First-principles data

compound & symmetry & case & functional & local magnetic moment on the Br atom in charge state +2, within its PAW sphere [μB] \\
\hline
YAG (Y$_3$Al$_5$O$_{12}$) & Ia$\bar{3}$d & bromine at the oxygen position (Br$_\text{O}$) & r2SCAN meta-GGA & 0.07 \\